DFT results

compound; case; theory; remark; occupied defect-state KS energy minus CBM energy, charge -1 [eV]
V_O containing one H in amorphous Ga_1Sn_2Zn_4O_x; mean over sites; hybrid DFT (HSE06); "a learned potential made the glass; not checked against measurements; leaves out levels buried in the valence band, so may be too shallow; some of its traps are shallow in r2SCAN, and may ionise in a larger cell"; -1.14